* Rb2HgSe (space group Fm-3m, no. 225): vdW-DF2 (remark: doubtful) hole effective mass m_h* harmonically averaged over directions 0.937 m₀
* NbRuAs (space group F-43m, no. 216): r2SCAN meta-GGA hole effective mass m_h* harmonically averaged over directions 0.604 m₀
* AuZrAsO5 (space group C2/c, no. 15): r2SCAN meta-GGA (remark: doubtful) hole effective mass m_h* harmonically averaged over directions 1.983 m₀
* KRbLi2I4 (space group Amm2): DFT-LDA hole effective mass m_h* harmonically averaged over directions 0.762 m₀, maximum zone-centre phonon frequency ω_max of the modelled cell 348.7 1/cm
* NaCd2InSe3S (space group Cm, no. 8): DFT (PBEsol) hole effective mass m_h* harmonically averaged over directions 0.319 m₀, modulus of rigidity (Hill average) 11.32 GPa, Hill Young's modulus E_H 31.14 GPa, Poisson's ratio ν_H in the Hill approximation 0.375, isotropic aggregate V_P 3.489 km/s
* SbAsP6 (space group R3, no. 146): TASK (remark: doubtful) hole effective mass m_h* harmonically averaged over directions 1.470 m₀
* Zn2MnI6 (space group P-31m): rVV10 (remark: doubtful) hole effective mass m_h* harmonically averaged over directions 0.723 m₀
* Na4BaSb2 (space group R-3m, no. 166): WC hole effective mass m_h* harmonically averaged over directions 0.502 m₀